Relaxed structures from a DFT study of interstitial Cu at the P core of the perfect 60° dislocation in InP (F-43m)

They can include metastable forms and reference structures, such as a clean host or a free molecule. Learned potentials proposed many of the starting structures, and made any amorphous part.

The defect in the dipole's cell (CuIn288P288, charge +3), relaxed in r2SCAN:
577
Lattice="19.6787 -20.5315 -0.9592 23.5939 20.5315 0.4259 0 0 16.707" pbc="T T T"
P 23.934 -3.847 -0.068
In 19.064 -2.971 -0.079
In 26.35 -2.992 -0.057
P 16.714 -3.877 0.026
P 11.489 -0.74 0.017
P 21.714 -7.254 0.117
P 29.092 -7.191 0.137
In 24.123 -6.408 0.087
P 31.576 -3.571 0.093
P 21.507 -17.532 0.212
In 23.961 -16.651 0.202
P 24.134 -14.088 0.224
In 26.579 -13.252 0.23
P 26.643 -10.668 0.191
In 21.781 -9.816 0.197
In 29.079 -9.803 0.218
In 16.914 -6.421 0.198
In 31.519 -6.227 0.193
In 16.802 -16.684 0.269
P 16.95 -14.13 0.338
In 19.344 -13.241 0.262
P 19.381 -10.683 0.258
In 14.629 -9.86 0.394
P 14.558 -7.327 0.398
In 12.082 -3.21 0.387
In 34.201 -2.896 0.41
P 12.247 -10.714 0.535
In 9.82 -6.639 0.637
P 42.13 -0.465 0.586
In 37.464 0.433 0.618
P 34.995 -0.418 0.7
P 7.405 -7.339 0.764
P 9.793 -4.143 0.789
P 37.998 2.954 0.772
In 5.337 -2.941 0.924
In 33.45 4.063 0.944
In 35.859 7.299 0.891
P 33.442 6.569 1.006
P 5.971 -0.442 1.131
In 1.302 0.469 1.108
P 31.092 3.183 1.075
In 31.014 10.674 1.106
In 8.448 0.408 1.155
P 9.199 2.888 1.203
In 28.66 7.348 1.179
P 28.616 9.873 1.209
In 11.792 3.622 1.302
P 11.771 6.256 1.266
P 26.311 6.419 1.307
In 14.19 7.216 1.325
P 14.207 9.827 1.26
P 21.486 9.814 1.343
In 16.645 10.673 1.327
In 23.882 10.691 1.307
P 23.947 13.249 1.345
P 16.725 13.256 1.329
In 26.337 14.148 1.295
In 26.453 3.875 1.363
P 19.119 6.394 1.386
In 21.524 7.253 1.373
In 19.17 14.092 1.368
P 19.399 16.656 1.437
P 26.531 16.7 1.394
In 21.853 17.545 1.439
P 14.953 -0.53 1.496
P 16.869 2.963 1.451
P 24.11 2.956 1.475
In 19.278 3.833 1.478
In 17.309 0.419 1.622
P 22.165 -0.463 1.723
P 29.321 -0.423 1.716
In 24.534 0.424 1.714
P 20.283 -3.847 2.03
In 22.671 -2.989 1.996
In 31.422 0.855 2.022
P 27.68 -3.805 2.067
In 15.513 -2.999 2.091
In 30.123 -2.898 2.119
P 25.376 -7.243 2.188
In 20.496 -6.401 2.199
In 27.8 -6.383 2.208
Cu 11.337 -0.494 2.196
In 20.347 -16.658 2.305
P 20.521 -14.1 2.346
In 22.938 -13.229 2.313
P 22.992 -10.664 2.288
P 30.278 -10.722 2.321
In 25.415 -9.817 2.272
P 18.113 -7.273 2.288
P 32.73 -7.163 2.306
P 17.93 -17.572 2.351
In 15.807 -13.241 2.435
In 18.194 -9.824 2.35
P 15.813 -10.701 2.472
In 13.372 -6.5 2.502
In 35.202 -6.391 2.455
P 13.233 -3.971 2.497
P 35.39 -3.812 2.507
In 11.051 -9.916 2.639
In 37.904 -2.995 2.569
P 11.019 -7.404 2.709
P 38.558 -0.487 2.7
In 41.005 0.43 2.68
In 34.045 0.677 2.829
In 6.27 -6.463 2.869
In 8.741 -3.237 2.908
In 36.947 3.918 2.871
P 6.343 -3.925 2.999
P 34.555 3.16 3.012
P 37.014 6.445 2.966
In 32.26 7.372 3.11
P 2.432 -0.425 3.196
In 4.888 0.48 3.236
In 29.92 4.047 3.175
P 32.22 9.885 3.18
P 9.37 -0.758 3.313
P 5.467 3 3.252
In 7.972 3.811 3.277
P 8.101 6.388 3.284
P 29.869 6.556 3.254
In 10.565 7.194 3.339
In 13.005 10.747 3.333
In 27.439 10.716 3.309
P 13.154 2.872 3.419
P 15.458 6.385 3.43
In 25.114 7.276 3.399
P 17.864 9.815 3.421
P 25.063 9.826 3.39
In 20.284 10.668 3.433
P 27.469 13.255 3.373
In 22.777 14.113 3.442
In 13.67 0.334 3.504
P 27.649 3.008 3.458
In 15.58 3.81 3.51
P 22.735 6.393 3.465
In 17.883 7.243 3.465
P 20.363 13.234 3.454
P 23.007 16.671 3.522
In 25.423 17.591 3.497
P 20.521 2.966 3.586
In 22.904 3.839 3.551
P 18.548 -0.454 3.762
P 25.761 -0.473 3.836
In 20.929 0.426 3.78
In 28.081 0.496 3.768
P 23.934 -3.847 4.11
In 19.062 -2.971 4.098
In 26.35 -2.991 4.12
P 16.711 -3.875 4.2
P 21.715 -7.254 4.294
P 29.092 -7.19 4.314
In 24.123 -6.408 4.264
P 31.576 -3.57 4.27
P 21.509 -17.532 4.389
In 16.802 -16.684 4.446
In 23.963 -16.649 4.385
P 24.134 -14.086 4.402
In 26.579 -13.251 4.408
In 19.344 -13.241 4.439
P 19.381 -10.683 4.436
P 26.643 -10.667 4.368
In 21.782 -9.816 4.374
In 29.079 -9.801 4.396
In 16.915 -6.42 4.375
In 31.519 -6.227 4.37
P 11.398 -0.634 4.428
P 16.951 -14.129 4.515
In 14.629 -9.858 4.57
P 14.559 -7.325 4.578
In 12.06 -3.115 4.6
In 34.201 -2.896 4.587
P 12.247 -10.713 4.712
In 9.826 -6.63 4.817
P 42.13 -0.465 4.763
In 37.463 0.433 4.795
P 7.409 -7.334 4.941
P 34.995 -0.417 4.877
P 37.998 2.954 4.949
P 9.799 -4.135 4.978
In 5.354 -2.932 5.114
In 33.45 4.064 5.121
In 35.859 7.3 5.067
P 33.442 6.57 5.183
P 6.035 -0.438 5.32
In 1.302 0.469 5.287
P 31.092 3.184 5.252
In 31.016 10.678 5.284
In 8.531 0.456 5.408
P 9.212 2.933 5.377
P 11.774 6.268 5.442
In 28.661 7.35 5.356
P 14.209 9.83 5.437
P 28.618 9.875 5.386
In 11.804 3.637 5.483
In 26.453 3.875 5.54
P 26.312 6.42 5.485
In 14.192 7.22 5.504
P 21.486 9.813 5.521
In 16.646 10.675 5.505
In 23.883 10.691 5.485
P 16.726 13.257 5.506
P 23.95 13.25 5.524
In 19.171 14.093 5.545
In 26.341 14.151 5.475
P 16.863 2.963 5.63
P 19.118 6.391 5.563
In 21.523 7.251 5.55
P 19.4 16.656 5.614
P 26.545 16.704 5.574
In 21.854 17.545 5.616
P 14.919 -0.539 5.68
P 24.11 2.956 5.652
In 19.275 3.83 5.656
In 17.281 0.42 5.806
P 22.164 -0.463 5.901
P 29.321 -0.423 5.893
In 24.534 0.424 5.891
P 20.281 -3.847 6.207
P 27.681 -3.805 6.244
In 22.671 -2.989 6.173
In 31.422 0.856 6.2
In 15.503 -3.013 6.267
In 30.123 -2.897 6.296
In 25.415 -9.817 6.45
P 25.376 -7.243 6.365
In 20.496 -6.401 6.376
In 27.801 -6.383 6.385
P 17.931 -17.573 6.527
In 20.347 -16.657 6.482
P 20.522 -14.1 6.523
In 22.938 -13.229 6.49
P 22.993 -10.664 6.465
P 30.278 -10.72 6.498
In 18.194 -9.823 6.527
P 18.113 -7.272 6.465
P 32.731 -7.162 6.482
In 15.807 -13.24 6.612
P 15.813 -10.7 6.648
In 35.202 -6.39 6.631
In 13.366 -6.492 6.675
P 13.219 -3.966 6.675
P 35.39 -3.811 6.683
In 37.904 -2.995 6.745
In 11.051 -9.916 6.816
P 11.017 -7.405 6.889
P 38.558 -0.487 6.877
In 41.005 0.43 6.856
In 6.282 -6.447 7.048
In 34.044 0.678 7.006
In 36.947 3.919 7.048
In 8.768 -3.173 7.095
P 37.014 6.446 7.142
P 6.373 -3.91 7.182
P 34.556 3.161 7.188
In 32.26 7.372 7.287
P 2.44 -0.426 7.368
In 4.901 0.471 7.407
P 5.472 2.997 7.429
In 29.92 4.048 7.352
P 29.869 6.556 7.431
P 32.22 9.886 7.357
P 9.518 -0.733 7.472
In 7.977 3.817 7.468
P 8.102 6.393 7.463
In 10.567 7.197 7.518
In 13.006 10.748 7.511
In 27.443 10.722 7.486
P 13.143 2.858 7.588
P 27.649 3.008 7.634
P 15.454 6.377 7.608
P 22.736 6.393 7.642
In 17.879 7.239 7.643
In 25.115 7.278 7.576
P 17.863 9.812 7.598
P 25.067 9.829 7.567
In 20.282 10.667 7.61
P 20.363 13.233 7.63
P 27.48 13.262 7.551
In 22.777 14.113 7.619
In 13.572 0.293 7.656
In 15.565 3.797 7.688
In 22.903 3.839 7.728
P 23.009 16.671 7.698
In 25.425 17.59 7.673
P 20.519 2.966 7.763
P 18.539 -0.454 7.937
In 28.082 0.496 7.944
P 25.762 -0.473 8.012
In 20.922 0.425 7.954
P 23.934 -3.847 8.287
In 19.057 -2.971 8.273
In 26.35 -2.992 8.297
In 24.124 -6.409 8.441
P 16.706 -3.875 8.379
P 31.576 -3.57 8.447
P 26.643 -10.667 8.546
P 21.715 -7.254 8.471
P 29.092 -7.19 8.491
In 31.519 -6.226 8.547
P 21.51 -17.532 8.565
In 16.802 -16.684 8.622
In 23.965 -16.652 8.559
P 24.135 -14.088 8.578
In 26.58 -13.25 8.588
In 19.344 -13.24 8.615
P 19.382 -10.682 8.612
In 21.782 -9.816 8.551
In 29.079 -9.801 8.573
In 16.913 -6.418 8.552
P 11.42 -0.634 8.584
P 16.951 -14.13 8.69
In 14.627 -9.855 8.745
P 14.556 -7.322 8.751
In 12.063 -3.086 8.782
In 34.2 -2.896 8.764
P 12.247 -10.713 8.89
P 42.133 -0.465 8.938
In 9.825 -6.619 8.992
In 37.462 0.433 8.97
P 7.411 -7.332 9.119
P 34.994 -0.417 9.053
P 37.998 2.954 9.125
P 9.805 -4.128 9.155
In 35.859 7.301 9.244
In 5.352 -2.931 9.288
In 33.45 4.064 9.297
P 31.092 3.184 9.428
P 33.442 6.57 9.36
P 6.035 -0.446 9.494
In 8.556 0.402 9.53
In 1.307 0.468 9.459
In 28.661 7.351 9.533
In 31.017 10.681 9.461
P 9.21 2.905 9.553
In 11.791 3.625 9.649
P 11.773 6.262 9.617
P 14.209 9.828 9.613
P 28.619 9.876 9.563
In 26.453 3.876 9.717
P 19.117 6.39 9.74
P 26.312 6.421 9.661
In 14.19 7.216 9.68
In 21.522 7.251 9.727
P 21.486 9.812 9.697
In 16.645 10.673 9.681
In 23.883 10.691 9.662
P 23.951 13.249 9.7
P 16.726 13.256 9.682
In 19.17 14.092 9.721
In 26.342 14.151 9.651
P 14.924 -0.541 9.841
P 16.861 2.96 9.806
P 24.11 2.957 9.829
In 19.272 3.828 9.833
P 19.4 16.656 9.79
P 26.544 16.701 9.75
In 21.854 17.545 9.792
In 17.274 0.416 9.987
P 22.163 -0.463 10.075
P 29.321 -0.423 10.069
In 24.533 0.424 10.066
In 22.67 -2.989 10.348
P 20.281 -3.847 10.381
P 27.681 -3.806 10.421
In 15.502 -2.998 10.448
In 31.422 0.856 10.376
P 25.376 -7.243 10.542
In 30.123 -2.898 10.473
P 22.992 -10.664 10.641
In 25.415 -9.817 10.627
P 18.113 -7.272 10.64
In 20.496 -6.4 10.551
In 27.801 -6.383 10.562
P 17.93 -17.572 10.703
In 20.347 -16.657 10.657
P 20.522 -14.1 10.699
In 22.938 -13.229 10.666
P 30.278 -10.723 10.675
In 18.194 -9.823 10.703
P 32.73 -7.163 10.659
In 15.807 -13.243 10.787
P 15.814 -10.704 10.819
In 13.365 -6.49 10.849
In 35.201 -6.391 10.808
P 13.221 -3.967 10.847
P 35.389 -3.812 10.86
In 37.903 -2.995 10.921
In 11.051 -9.914 10.993
In 41.004 0.431 11.029
P 11.016 -7.402 11.064
P 38.557 -0.486 11.052
In 6.282 -6.445 11.224
In 34.045 0.677 11.183
In 36.947 3.918 11.225
In 8.769 -3.171 11.268
P 37.014 6.445 11.319
P 6.373 -3.909 11.357
P 34.556 3.16 11.365
P 2.438 -0.426 11.544
In 29.92 4.048 11.528
In 32.26 7.372 11.463
P 32.22 9.886 11.533
P 9.521 -0.732 11.641
In 4.902 0.47 11.573
P 5.472 2.995 11.604
In 7.98 3.805 11.635
P 8.102 6.385 11.639
P 29.869 6.556 11.608
In 10.566 7.192 11.692
P 25.067 9.829 11.744
In 13.005 10.746 11.687
In 27.443 10.723 11.663
P 27.48 13.263 11.727
In 13.56 0.279 11.806
P 13.139 2.85 11.757
P 27.649 3.008 11.811
P 15.453 6.373 11.783
P 22.736 6.394 11.818
In 17.877 7.237 11.819
In 25.115 7.278 11.753
P 17.862 9.811 11.775
In 20.281 10.666 11.786
P 20.362 13.232 11.807
In 22.776 14.112 11.795
In 25.423 17.59 11.846
P 20.519 2.966 11.939
In 15.559 3.792 11.863
In 22.902 3.84 11.905
P 23.007 16.671 11.873
P 18.548 -0.455 12.11
In 20.927 0.426 12.13
In 28.082 0.496 12.12
P 25.762 -0.473 12.187
In 19.059 -2.973 12.449
P 23.934 -3.847 12.462
In 26.35 -2.991 12.473
P 21.714 -7.254 12.647
In 24.123 -6.408 12.618
P 16.709 -3.876 12.553
P 31.576 -3.571 12.624
P 21.508 -17.532 12.741
In 23.963 -16.651 12.731
P 26.644 -10.67 12.723
In 21.781 -9.816 12.727
In 29.079 -9.804 12.75
P 29.092 -7.192 12.668
In 16.915 -6.419 12.728
In 31.519 -6.227 12.724
In 16.802 -16.684 12.799
P 24.135 -14.087 12.754
In 26.581 -13.255 12.762
In 19.344 -13.241 12.792
P 19.381 -10.683 12.789
P 11.417 -0.639 12.766
P 16.95 -14.129 12.868
In 14.631 -9.867 12.918
P 14.562 -7.336 12.915
In 12.064 -3.09 12.949
In 34.201 -2.896 12.941
P 12.247 -10.716 13.064
P 42.127 -0.465 13.113
In 37.464 0.432 13.148
In 9.824 -6.621 13.169
P 34.996 -0.418 13.23
P 7.411 -7.333 13.295
P 9.806 -4.128 13.329
P 37.998 2.954 13.302
In 35.858 7.298 13.42
In 5.345 -2.933 13.458
In 33.45 4.063 13.474
P 33.442 6.569 13.536
In 1.298 0.47 13.628
P 31.092 3.182 13.605
In 31.016 10.68 13.637
P 6.022 -0.446 13.67
In 8.543 0.395 13.682
P 9.206 2.898 13.729
In 28.661 7.35 13.709
P 28.619 9.876 13.739
In 11.787 3.616 13.814
P 11.773 6.255 13.794
P 26.312 6.421 13.838
P 14.208 9.826 13.79
In 23.882 10.691 13.838
In 26.34 14.15 13.826
In 26.454 3.876 13.893
P 19.117 6.39 13.916
In 14.188 7.215 13.853
In 21.521 7.251 13.903
P 21.485 9.812 13.874
In 16.644 10.673 13.857
P 23.949 13.249 13.876
P 16.725 13.255 13.859
In 19.169 14.092 13.897
P 26.539 16.701 13.925
P 14.928 -0.548 14.013
P 16.86 2.958 13.981
P 24.111 2.957 14.005
In 19.271 3.828 14.009
P 19.397 16.656 13.966
In 21.851 17.545 13.966
P 29.321 -0.423 14.246
In 17.279 0.411 14.154
In 24.536 0.425 14.243
P 22.168 -0.463 14.25
In 22.67 -2.989 14.525
P 20.281 -3.848 14.558
P 27.68 -3.806 14.598
In 15.516 -3 14.628
In 30.123 -2.898 14.649
In 31.422 0.854 14.553
P 25.376 -7.244 14.718
In 20.495 -6.401 14.729
In 27.8 -6.383 14.738
In 20.347 -16.658 14.833
In 22.938 -13.229 14.842
P 22.992 -10.665 14.818
In 25.415 -9.817 14.802
P 18.112 -7.273 14.818
P 32.73 -7.164 14.836
P 17.93 -17.573 14.88
P 20.521 -14.101 14.876
P 30.278 -10.726 14.851
In 18.193 -9.824 14.88
In 15.806 -13.241 14.966
P 15.812 -10.701 15.001
In 13.375 -6.526 15.016
In 35.201 -6.391 14.985
P 13.244 -4.005 14.99
P 35.39 -3.812 15.037
In 37.904 -2.995 15.099
In 11.049 -9.921 15.168
P 11.016 -7.41 15.238
P 38.559 -0.487 15.23
In 41.006 0.43 15.209
In 6.279 -6.45 15.399
In 8.76 -3.183 15.435
In 34.045 0.677 15.36
In 36.947 3.918 15.402
P 6.365 -3.912 15.53
P 34.556 3.16 15.542
P 37.013 6.445 15.496
In 32.259 7.369 15.64
P 2.42 -0.426 15.717
In 4.872 0.479 15.733
In 29.92 4.046 15.705
P 32.218 9.882 15.709
P 9.466 -0.724 15.829
P 5.467 2.997 15.78
In 7.978 3.802 15.809
P 8.101 6.381 15.816
P 29.868 6.554 15.784
In 27.443 10.722 15.839
P 13.145 2.875 15.941
In 10.566 7.188 15.867
In 25.115 7.278 15.929
P 25.066 9.829 15.92
In 13.004 10.745 15.863
P 27.477 13.262 15.903
In 13.674 0.351 16.007
P 27.648 3.007 15.987
In 15.577 3.807 16.041
P 15.456 6.382 15.96
P 22.736 6.395 15.994
In 17.881 7.241 15.995
P 17.863 9.814 15.951
In 20.282 10.667 15.962
P 20.361 13.233 15.983
In 22.775 14.112 15.971
P 23.002 16.67 16.05
In 25.417 17.59 16.02
P 20.521 2.967 16.115
In 22.904 3.841 16.081
P 18.558 -0.455 16.28
In 20.934 0.428 16.305
In 28.081 0.495 16.298
P 25.761 -0.473 16.366
